Simulation summary

According to PBEsol+SOC, Sr2UCoO6 in Fm-3m (remark: doubtful) has a max. atomic spin moment ms of 0.652 μB and a highest atom-resolved orbital moment mL in absolute value of 0.255 μB.